Computed values

tetragonal LiCd<sub>2</sub>AlSe<sub>4</sub> (No. 82), point defect v<sub>Al</sub><sup>0</sup>, 40-atom simulation cell / HSE06 hybrid DFT / net spin moment of the cell 1 μB
rhombohedral Rb<sub>2</sub>K<sub>2</sub>CdP<sub>2</sub> (No. 166), (11-20) face, 14.5 Å thick film / HSE06 hybrid DFT / electron affinity 2.0 eV
spinel Ni<sub>2</sub>GeO<sub>4</sub>, point defect Sn<sub>Ni</sub>, 6.25% Sn-doped / HSE06 hybrid DFT (remark: doubtful: the moment doesn't fit the electron count, so bands are partly filled on this k-mesh) / calculated widest gap near the Fermi level 3.032 eV / calculated gap between filled and empty levels 0.000 eV / net spin moment of the cell 29 μB / largest spin moment on one atom 1.700 μB
Ir<sub>4</sub>Al, (100)-oriented film, film thickness ~9 Å, {310}-oriented with respect to the parent cubic axes, Co in place of the outermost Ir / HSE06 hybrid DFT (remark: doubtful) / work function 4.6 eV
Cs10AgAuO4Te2 (I4/mmm) / MS2 (remark: doubtful: it includes the strain energy of another functional's geometry) / formation energy -1.1 eV per atom
Sr2Zr3O8 (C2/m), (110) surface, 5.6 Å film / HSE06 hybrid DFT / surface energy 1.0 J/m²
Rb₂PdI₆ (rubidium hexaiodopalladate) (Fm-3m), (111) surface, 6.4 Å film / DFT (PBEsol) / ionization energy 5.4 eV
tetragonal ordered CoGa<sub>0.75</sub>Al<sub>0.25</sub> (No. 123) / rMS-RPBEl / density of states within about 0.2 eV of the Fermi level 0.545 states/eV per atom